Task: estimate the PBEsol result for corundum-type Ti2O3 (-0.5% biaxial strain in the (10-10) plane).
Answer: energy relative to the unstrained cell 0.535 meV/atom and mean in-plane stress, positive in tension -1.717 GPa

Task: estimate the PBEsol result for ordered CuIn0.5Al1.5 in Fmm2.
Answer: lattice constant a 4.958 Å, lattice constant b 8.762 Å, lattice constant c 8.661 Å, density 5.699 g/cm³ and mean distance to the nearest neighbour 2.564 Å

Q: What does TPSS give for PdSn4 in Ccce (on the lattice of AuSn4)?
A: The density of states within about 0.2 eV of the Fermi level is 0.407 states/eV per atom.

Task: estimate the LDA result for AlCdZn in P4mm (-1% uniaxial strain along [110]).
Answer: density of states within about 0.2 eV of the Fermi level 0.256 states/eV per atom, mean Fermi velocity 10.93 10⁵ m/s, energy relative to the unstrained cell 0.468 meV/atom and uniaxial stress, positive in tension -0.947 GPa

Task: estimate the PBE+U result for Ru8Gd3B2C4 in Fmmm.
Answer: largest spin moment on one atom 6.930 μB

Task: estimate the PET-OMat-S (machine-learned potential) result for ordered K2Se0.25S0.75 in Pm-3m.
Answer: longitudinal speed of sound in a polycrystal 3.837 km/s, transverse speed of sound in a polycrystal 2.119 km/s and elastic Debye temperature 213.4 K

Task: estimate the rSCAN result for Al4In2PAs5 in P3m1 (+5.4% shear strain between [1-100] and [11-20]).
Answer: density of states within about 0.4 eV of the Fermi level 0.257 states/eV per atom

Q: What does rev-vdW-DF2 give for PbSnSeTe in Pmn21 (at 6 GPa)?
A: The volume is 27.0 Å³ per atom.